| crystal | system | theory | remark | result |
|---|---|---|---|---|
| IrH(CO)(a) → IrH(a) + CO(a) on the iridium (111) surface | - | r2SCAN+rVV10//rev-vdW-DF2 | this method puts whole depositions too far uphill | reaction energy for separately adsorbed reactants and products 0.18 eV |
| Al(N(CH$_3$)$_2$)2(Me-amd)(ad) → Al(N(CH$_3$)$_2$)(Me-amd)(ad) + N(CH$_3$)$_2$(ad) (Al$_3$Sc(111) slab, Al/Sc termination) | Me-amd: N,N'-dimethylacetamidinate | rev-vdW-DF2 | this method puts whole depositions too far uphill | reaction energy for separately adsorbed reactants and products -0.40 eV |
| a-Si:H with 10 at.% H (H$_{12}$Si$_{108}$ model) | reaction Si-Si + H2O → Si-OH + H-Si of one molecule with one Si-Si bond, at one 2.35 Å bond picked as typical, with the attacked Si bonded to 4 Si, and the leaving Si to 4 Si at angles of 98°, 100° and 102° to the bond | rev-vdW-DF2 on r2SCAN+rVV10 geometries | the same calculation in r2SCAN+rVV10 missed its lab check on reaction energies; a learned potential made the glass; some cells of the glass have a lower form | reaction energy relative to the gas-phase molecule and the pristine glass (negative = exothermic) 0.62 eV |
| the reaction CH2CHCHCH2* → CH2CHCHCH* + H* on Ru(10-15) | - | RPBE//rev-vdW-DF2 | not checked against measurements | reaction energy for separately adsorbed reactants and products 0.67 eV |
| amorphous phase of Zr$_2$Al$_2$O$_7$ | reaction Zr-O + H2O → Zr-OH + H-O of one molecule with one Zr-O bond, at one 2.38 Å bond picked as typical, with the attacked Zr bonded to 7 O, and the leaving O to 1 Al and 3 Zr at angles of 87°, 90° and 129° to the bond | PBE0-D3(BJ) on r2SCAN+rVV10 geometries | the same calculation in r2SCAN+rVV10 missed its lab check on reaction energies; a learned potential made the glass; other bonds change too; the search is unsure in glasses with a metal; the molecule splits at another bond first; the attacked bond doesn't fully break | reaction energy relative to the gas-phase molecule and the pristine glass (negative = exothermic) 1.23 eV |
| surface reaction CH$_3$C_ads → CH$_3$_ads + C$_{ads}$ over Rh(211) | - | r2SCAN+rVV10//rev-vdW-DF2 | not checked against measurements; the slab's lower magnetic state isn't used | reaction energy for separately adsorbed reactants and products -0.13 eV |
| detachment of C$_6$H$_6$ from surface-bound Mo(C$_6$H$_6$), with both C$_6$H$_6$ and Mo staying adsorbed, on Mo(321) | - | rev-vdW-DF2 | this method puts whole depositions too far uphill | reaction energy for separately adsorbed reactants and products 0.14 eV |
| CH$_3$O(ads) → HCHO(ads) + H(ads) on the Co(0001) surface | - | r2SCAN+rVV10//rev-vdW-DF2 | not checked against measurements | reaction energy for separately adsorbed reactants and products 0.46 eV |
| H transfer from adsorbed Cp to the Co/Si-terminated CoSi(100) surface to form cyclo[CCHCHCHCH]* and H* | - | optB88-vdW//rev-vdW-DF2 | not checked against measurements | reaction energy for separately adsorbed reactants and products 0.40 eV |
| amorphous Al$_2$O$_3$ with 7.2 OH/nm² | reaction Hf(NO3)4 → Hf(NO3)3* + NO3*, 1.11 nm² cell | r2SCAN+rVV10 | not checked against measurements; one patch of a glass that a learned potential made; other bonds change too; the slab has a lower form | reaction energy with the products still adsorbed and the surface annealed, referenced to the separated reactants -1.85 eV |
| elementary step SiCl$_2$F* + * → SiClF* + Cl* on NbSi$_2$(10$\bar{1}$2) with Si termination | - | RPBE//rev-vdW-DF2 | not checked against measurements | reaction energy for separately adsorbed reactants and products -0.38 eV |
| organosilicate glass (SiCOH) with one methyl group to each Si (modelled as Si22C22O33H66) | reaction Si-O + HCl → Si-Cl + H-O of one molecule with one Si-O bond, lowest found in a search over such bonds | rev-vdW-DF2 on r2SCAN+rVV10 geometries | the same calculation in r2SCAN+rVV10 missed its lab check on reaction energies; the glass is a bond-switching model | reaction energy relative to the gas-phase molecule and the pristine glass (negative = exothermic) -0.32 eV |
| reaction TiCl* → Ti* + Cl* on Si-terminated C54-TiSi2(111) precovered with 8.8 Si per nm² | 1.36 nm² cell | r2SCAN+rVV10//rev-vdW-DF2 | this method puts whole depositions too far uphill | reaction energy for separately adsorbed reactants and products 0.80 eV |
| reaction IrF$_6$* + AlI$_3$* → IrF$_5$* + AlFI$_3$* on the Al/Ir-terminated IrAl(110) surface | - | optB88-vdW//rev-vdW-DF2 | this method puts whole depositions too far uphill; the surface itself rearranges; a bond is so stretched that an adsorbate may be little more than its pieces | reaction energy for separately adsorbed reactants and products -2.82 eV |
| reaction Ni(iPr-amd)2* → Ni(CH3CH(CH3)NC(CH3)NC(CH3)CH3)(iPr-amd)* + H* on Al/Ni-terminated NiAl(110) | iPr-amd: N,N'-diisopropylacetamidinate | optB88-vdW//rev-vdW-DF2 | this method puts whole depositions too far uphill | reaction energy for separately adsorbed reactants and products -0.47 eV |
| methylated a-SiO$_2$ slab modeling SiOCH, bearing 2.8 Si-CH$_3$ groups and 1.4 OH groups per nm² | reaction [C4H11O3Si]* + Ru(tmm)(CO)3 → [C4H11O3Si]Ru(tmm)(CO)2* + CO (Ru(tmm)(CO)3 = tricarbonyl(trimethylenemethane)ruthenium) at a full inhibitor layer of butyltrihydroxysilane (bound by Si(nBu)(OH)3 → SiC4H11O3* + H*; 2.8 per nm²), 1.45 nm² cell | HSE06-D3(BJ)//r2SCAN+rVV10 | not checked against measurements; one patch of a glass that a learned potential made; the slab may have a lower form | ΔE$_r$ for forming the adsorbed products from the non-interacting reactants 0.81 eV; reaction energy from the separated reactants to the separated products 0.97 eV |